{"formula": "Ti₃AsN₂", "sg": "P6₃/mmc", "xc": "r2SCAN-L", "density of states N(E) averaged over approximately EF ± 0.4 eV [states/eV per atom]": 0.531}
{"formula": "Pt₄AlGa₃Ge₄", "sg": "P-43m", "case": "-2% [001] uniaxial strain", "xc": "PBEsol", "density of states N(E) averaged over approximately EF ± 0.4 eV [states/eV per atom]": 0.308, "total energy per atom referenced to zero strain [meV/atom]": 1.306, "uniaxial tensile stress (negative in compression) [GPa]": -1.200}
{"formula": "Ti₃C₂Ga", "sg": "P6₃/mmc", "xc": "r2SCAN+rVV10", "density of states N(E) averaged over approximately EF ± 0.4 eV [states/eV per atom]": 0.275}
{"formula": "TaWNi", "sg": "Ima2", "xc": "r²SCAN", "density of states N(E) averaged over approximately EF ± 0.4 eV [states/eV per atom]": 0.767, "highest zone-center phonon frequency of the computed cell [cm^-1]": 357.0, "E_mix (ref. W₂Ni and Ta₂Ni, both I4/mcm) [meV/atom]": -19.98}
{"formula": "CuPtCd₄", "sg": "P4/mmm", "xc": "r²SCAN", "density of states N(E) averaged over approximately EF ± 0.4 eV [states/eV per atom]": 0.379, "highest zone-center phonon frequency of the computed cell [cm^-1]": 163.9}
{"formula": "CdSbAs", "sg": "R3m", "xc": "r2SCAN-L", "density of states N(E) averaged over approximately EF ± 0.4 eV [states/eV per atom]": 0.393}
{"formula": "Y₄PSbBi₂", "sg": "P2/m", "xc": "HSE06", "density of states N(E) averaged over approximately EF ± 0.4 eV [states/eV per atom]": 0.115}
{"formula": "Ba₂CaScSb₂", "sg": "P-4m2", "xc": "vdW-DF3-opt1", "remark": "doubtful: the average over energy may be far from the value at the Fermi level itself, and can even change the other way", "density of states N(E) averaged over approximately EF ± 0.4 eV [states/eV per atom]": 1.313}
{"formula": "ScFeAu₄", "sg": "P4/mmm", "xc": "HSE06", "remark": "doubtful: the run may have ended in a false, metastable or unconverged electronic or spin state", "density of states N(E) averaged over approximately EF ± 0.4 eV [states/eV per atom]": 0.325, "spin polarisation in the vicinity of the Fermi level [%]": -7.64, "largest local magnetic moment (spin contribution) [Bohr magnetons]": 3.641}
{"formula": "Zr₃Ir₆FeCo₂", "sg": "C2/m", "xc": "MS-B86bl", "remark": "not the ground state", "density of states N(E) averaged over approximately EF ± 0.4 eV [states/eV per atom]": 0.728, "spin polarisation in the vicinity of the Fermi level [%]": -7.01, "largest local magnetic moment (spin contribution) [Bohr magnetons]": 2.212}
{"formula": "ZrTiCl6", "sg": "Fm-3m", "xc": "vdW-DF-C09", "remark": "not the ground state", "density of states N(E) averaged over approximately EF ± 0.4 eV [states/eV per atom]": 0.483, "spin polarisation in the vicinity of the Fermi level [%]": 59.10, "largest local magnetic moment (spin contribution) [Bohr magnetons]": 1.417}
{"formula": "Ir₄Mg₃In₅", "sg": "P-43m", "xc": "OFR2", "density of states N(E) averaged over approximately EF ± 0.4 eV [states/eV per atom]": 0.394}